Calculated properties

Compound & System & Theory & Result \\
\hline
sapphire (Al2O3) & carbon–gallium complex (C_Al–Ga_Al), net charge +3, spin quantum number 1, approx. C1 local symmetry & DD-PBE0 on HSE06 geometries & net unpaired spin on all aluminum atoms combined -0.04 electrons; net unpaired spin on all carbon atoms combined 0.00 electrons; net unpaired spin on all gallium atoms combined 0.00 electrons; net unpaired spin on all oxygen atoms combined 2.04 electrons \\
wurtzite AlN & calcium–hafnium complex (Ca_Al–Hf_Al), defect charge -1, electron spin 1/2, point symmetry ~C1 & r2SCAN on HSE06 geometries & net unpaired spin on all aluminum atoms combined 0.32 electrons; net unpaired spin on all calcium atoms combined 0.05 electrons; net unpaired spin on all hafnium atoms combined 0.30 electrons; net unpaired spin on all nitrogen atoms combined 0.33 electrons \\